First-principles data

r2SCAN gives VO in Pm-3m a total magnetic moment per atom of 0.04 μB/atom.
r2SCAN predicts that TiInTl$_3$GeO$_{10}$ in Pm, monoclinic (remark: no self-trapped carrier was found) has an energy gain on self-trapping of an excess electron of 0.00 eV.
r2SCAN predicts that the O$_{i}$ defect in cesium tungsten oxide (Cs$_{16}$W$_7$O$_{29}$) in P1, triclinic has an effective volume of one added oxygen atom of -6.6 Å^3 and a change in total magnetic moment of the cell on adding one O atom of 0.00 μ_B.
r2SCAN+rVV10 predicts that ordered MoTe$_{1.5}$S$_{0.5}$ in P6$_3$/mmc, hexagonal has a G of 28 GPa and a Young's modulus of elasticity of 69 GPa.
PBEsol predicts that Zr$_3$O$_3$N$_2$ in P$\bar{1}$, triclinic has a density of 5.15 g/cm^3 and an energy above the convex hull of competing phases of 27 meV atom⁻¹.
r2SCAN+U predicts that rubidium barium lead fluoride (RbBaPbF$_5$) in Cc, monoclinic has a calculated E$_g$ of 4.62 eV.
r2SCAN with spin-orbit coupling, by independent particles and with the shift to HSE06's gap, where absorption reaches 1 per μm predicts that SbB$_3$S$_6$ in P$\bar{1}$, triclinic (gap: HSE06, wavelength: 589, thickness: 500) (remark: by direct transitions alone, 0.05 eV above the indirect gap) has an absorption onset (α = 1 μm⁻¹) with SOC of 3.24 eV.
r2SCAN+rVV10 gives sodium thallium cadmium telluride (NaTlCd$_2$Te$_4$) in I$\bar{4}$2m, tetragonal a bulk modulus K of 32 GPa.
r2SCAN predicts that Pt3Pb2Te2 in R-3m has an E$_f$ of -0.27 eV per atom.
r2SCAN gives the (100) surface of La2Be2O5 in C2/c a specific surface energy of 1.14 J m-2.
HSE06 gives magnesium aluminium oxide spinel a calculated E$_g$ of 7.21 eV.
r2SCAN predicts that the (10-13) surface of HfTa2Co2CuInSn2 in P3m1 (no spin) (remark: may be polar) has a specific surface energy of 2.14 J m-2.
r2SCAN+rVV10 predicts that nickel indium tantalum telluride (Ni$_{12}$In$_6$TaTe$_{12}$) in P2$_1$, monoclinic has a volume of 20.7 Å3/atom.
r2SCAN+rVV10 predicts that strontium tantalum oxide (Sr$_3$Ta$_4$O$_{13}$) in P2$_1$, monoclinic has a density of 7.33 g/cm^3, an energy above the convex hull of competing phases of 18 meV atom⁻¹ and a cohesion energy of 7.15 eV per atom.
r2SCAN+rVV10 gives the (100) surface of Ca4As2O in I-42d a specific surface energy of 0.75 J m-2.
r2SCAN+rVV10 gives LiV2Mo2O8(AsO4) in P21/c a bulk modulus K of 37 GPa.
HSE06 gives mercury aluminum oxide (HgAl$_2$O$_4$) in Fd$\bar{3}$m, cubic a calculated E$_g$ of 2.92 eV.
r2SCAN gives Li3SrSiO3N in P-1 an E$_f$ of -2.21 eV per atom.
r2SCAN predicts that copper nickel selenide (CuNi$_2$Se$_6$) in P2$_1$/c, monoclinic has a maximum local magnetic moment of 1.14 μ_B, a magnetisation μ$_{0M}$ of 0.01 T, a magnitude of the spin polarization at the Fermi level of 12 % and an E(lowest non-FM order) − E(FM) of -35 meV per magnetic atom.
r2SCAN gives GaVO4 in P-1 an E$_f$ of -2.34 eV per atom.
r2SCAN+rVV10 predicts that MgCdZn2Te4 in I-4 has a G of 18 GPa and a Young's modulus of elasticity of 48 GPa.
r2SCAN gives platinum gallium silicide (PtGaSi) in F$\bar{4}$3m, cubic a G of 20 GPa and a Young's modulus of elasticity of 57 GPa.
r2SCAN gives Al$_2$ZnCuGeAs$_3$S$_2$ in C222, orthorhombic a calculated direct band gap of 0.81 eV.
r2SCAN gives CuSi$_{17}$As$_3$ in Pm, monoclinic a volume of 20.7 Å3/atom.
r2SCAN+rVV10 predicts that hafnium tin sulfide (Hf$_3$Sn$_2$S$_8$) in Pbam, orthorhombic has a total magnetic moment per atom of 0.00 μB/atom.
band alignment in G0W0 (on r2SCAN's bands) gives the SnSO$_4$F$_2$ (001) surface in P4/n, tetragonal an IP (G0W0) of 12.55 eV and a one-shot GW electron affinity at the most stable facet of 3.96 eV.
r2SCAN predicts that a (100) slab of Y-Zn-Al compound Y$_2$ZnAl$_3$ in Fmmm, orthorhombic has a specific surface energy of 1.32 J m-2.
r2SCAN predicts that a (021) slab of Hf-Ir-Zn compound HfIrZn in Cmcm, orthorhombic has a work function of 3.61 eV.
r2SCAN gives calcium magnesium palladium silicide (Ca$_2$MgPd$_{13}$Si$_2$) in P4/mmm, tetragonal a volume of 16.1 Å3/atom.
r2SCAN gives palladium copper germanide (Pd$_{12}$Cu$_3$Ge$_4$) in I$\bar{4}$3d, cubic a total magnetic moment per atom of 0.00 μB/atom.
r2SCAN+U+rVV10 gives MoCu$_8$Tl$_{23}$IBr$_{47}$ in P1, triclinic (remark: the magnetic order is undecided) a total magnetic moment per atom of 0.04 μB/atom.
r2SCAN gives potassium iridium oxide (K$_3$IrO$_5$) in C2/m, monoclinic an energy cost of O$_2$ loss of 1.57 eV per molecule and a first-step weight loss due to O$_2$ release of 4.1 %.